Computed values

Crystal & Space group & Method & Remark & Result \\
\hline
Ta3Zr3CN2 & P3m1 & DFT-PBEsol & - & ΔE$_{f}$ -0.97 eV per atom \\
Ga3PAs2 & I-4m2 & DFT-PBEsol & - & V/N 21.8 A^3/atom \\
orthorhombic POF & Pna2$_{1}$ & r²SCAN+D3(BJ) & - & crystal density 2.251 g cm⁻³; mean distance to the closest neighbouring atom 1.593 Å; lattice parameter a 4.995 Å; c-axis lattice parameter 4.266 Å; P-site bond length averaged over the 3 nearest neighbours 1.619 Å \\
tetragonal MnIn & P4/mmm & DFT-HSE06 & doubtful & frequency of the lowest Γ-point optical mode (negative values denote imaginary frequencies) 119.4 cm⁻¹ \\